| Crystal | Functional | Remark | Result |
|---|---|---|---|
| gas-phase proton-transfer reaction Sn(CH3O)Cl3 + CH3OH → Sn(CH3O)2Cl2 + HCl | PW6B95-D3(BJ)//ωB97X-D3(BJ) | the same calculation in ωB97M-V missed its lab check on activation energies; the saddle lies below the separated products | singlet TS enthalpy relative to isolated reactants (T = 298 K) 43.4 kJ/mol |
| vapor-phase conversion of ScCl3 to Sc(CH3C(O)O)Cl2 by protonolysis with CH3C(O)OH (byproduct HCl) | CCSD(T)//ωB97X-D3(BJ) | the same calculation in ωB97M-V missed its lab check on activation energies; the saddle lies below the separated products; its basis overbinds saddles with such heavy atoms, so the barrier is probably too low | singlet TS enthalpy relative to isolated reactants (T = 298 K) -86.9 kJ/mol |
| metathesis reaction PtH(CH3)(CO)2 + BH3 → PtH2(CO)2 + BH2CH3 in the gas phase | PW6B95-D3(BJ)//ωB97X-D3(BJ) | not checked against measurements | singlet TS enthalpy relative to isolated reactants (T = 298 K) -3.6 kJ/mol |
| gas-phase proton-transfer reaction Ta(CH3O)I4 + CH3OH → Ta(CH3O)2I3 + HI | r2SCAN-D4//ωB97X-D3(BJ) | the same calculation in ωB97M-V missed its lab check on activation energies | singlet TS enthalpy relative to isolated reactants (T = 298 K) -18.9 kJ/mol |
| gas-phase proton-transfer reaction SiH2IOCH3 + CH3OH → SiH2(OCH3)2 + HI | r2SCAN-D4//ωB97X-D3(BJ) | the same calculation in ωB97M-V missed its lab check on activation energies | singlet TS enthalpy relative to isolated reactants (T = 298 K) 31.5 kJ/mol |
| bimolecular gas-phase exchange reaction B(CH3)3 + SiH3N(CH3)2 → B(CH3)2(N(CH3)2) + SiH3CH3 | PW6B95-D3(BJ)//ωB97X-D3(BJ) | not checked against measurements | singlet TS enthalpy relative to isolated reactants (T = 298 K) 80.5 kJ/mol |
| gas-phase abstraction Rh(EtCp)(CO)2 + H → Rh(cyclo[C(CH2CH2)CHCHCHCH])(CO)2 + H2 | r2SCAN-D4//ωB97X-D3(BJ) | the same calculation in ωB97M-V missed its lab check on activation energies | ΔH‡ (298 K, doublet path, vs. separated reactants) 11.7 kJ/mol |
| vapor-phase conversion of HfI4 to Hf(N(CH3)2)I3 by protonolysis with HN(CH3)2 (byproduct HI) | ωB97M-V//ωB97X-D3(BJ) | this method missed its lab check on activation energies | singlet TS enthalpy relative to isolated reactants (T = 298 K) 46.4 kJ/mol |
| metathesis reaction HfF4 + SiCl(CH3)3 → HfClF3 + SiF(CH3)3 in the gas phase | PBE0-D3(BJ)//ωB97X-D3(BJ) | not checked against measurements | singlet TS enthalpy relative to isolated reactants (T = 298 K) 36.1 kJ/mol |
| gas-phase abstraction SiH(N(CH3)2)3 + O → SiH(N(CH2)(CH3))(N(CH3)2)2 + OH | r2SCAN-D4//ωB97X-D3(BJ) | the same calculation in ωB97M-V missed its lab check on activation energies | activation enthalpy ΔH‡ at 298 K for the triplet pathway from isolated reactants -41.1 kJ/mol |
| the gas-phase protolysis WOCl4 + CH3CH2OH → WO(CH3CH2O)Cl3 + HCl | PW6B95-D3(BJ)//ωB97X-D3(BJ) | the same calculation in ωB97M-V missed its lab check on activation energies | singlet TS enthalpy relative to isolated reactants (T = 298 K) -5.5 kJ/mol |
| gas-phase proton-transfer reaction Pt(CH3)2(CO)2 + N2H4 → Pt(NH2NH)(CH3)(CO)2 + CH4 | ωB97M-V//ωB97X-D3(BJ) | this method missed its lab check on activation energies | singlet TS enthalpy relative to isolated reactants (T = 298 K) 176.7 kJ/mol |